Simulation summary

Crystal; Space group; Case; Method; Remark; Result
bare Rh(111); -; "surface Rh atom (bonded to 9 Rh, and to Cl of the adsorbate; level with the adsorbate-free surface's top heavy atom; one of 6 alike) beside reacted MoOCl4 (split into Cl2MoO (on Rh) and 2 × Cl (on Rh)), coverage 1.01 per nm²"; r2SCAN on r2SCAN+rVV10 geometries; other products may be lower; "Bader effective charge of rhodium in the ground state 0.07 e; Bader charge of Rh with the core hole (hole charge included) -0.05 e; range (max − min) of Rh 3d5/2 shifts over like atoms in the initial-state approximation 0.18 eV"
interstitially incorporated Rh in amorphous GeS₂; -; charge state q = +1, lowest-energy site per supercell, averaged over supercells; r²SCAN; "a learned potential made the glass; the guest binds to a flaw of the glass in some cells"; "Bader charge of Rh 0.17 e; total magnetisation 0.0 μ_B"
Ru; P6₃/mmc; (0001) cleavage with Rh replacing Ru atoms at the fracture plane, Γ_Rh = 3.95 nm⁻² (1 per 4 primitive 2D cells), cell charge q = 0, cut between atomic planes spaced by 2.13 Å, post-cleavage state with Rh on the geometry-optimized surface; r²SCAN; -; "Bader charge on Rh -0.26 e; shortest rhodium-ruthenium distance 2.614 Å; signed perpendicular distance Δz of Rh above the outermost atom of the host 0.06 Å"
TiB₂; P6/mmm; Rhᵢ diffusion; r²SCAN; -; "Bader charge of Rh in the lowest-energy configuration -1.23 e; Rh magnetic moment in the lowest-energy configuration 0 μ_B; relaxation volume Ω_rel of the lowest-energy state 24.5 Å3; nearest rhodium-boron separation in the lowest-energy state 1.95 Å; nearest rhodium-titanium separation in the lowest-energy state 2.46 Å"